Calculated properties

BEEF-vdW on rescaled rev-vdW-DF2 geometries run on interstitial N in the subsurface of Sc-terminated ScSi(010), axes c < a < b, 1.7 N atoms/nm², most stable site up to 2.15 Å deep (remark: the same calculation in rev-vdW-DF2 missed its lab check on pure metals; reference state: run without spin, though it may be magnetic) finished: energy relative to N on the surface = 0.48 eV
BEEF-vdW on rescaled rev-vdW-DF2 geometries run on interstitial N in the subsurface of Al-terminated NiAl(100), 1.5 N atoms/nm², most stable site up to 2.15 Å deep (remark: the same calculation in rev-vdW-DF2 missed its lab check on pure metals) finished: energy relative to N on the surface = 2.13 eV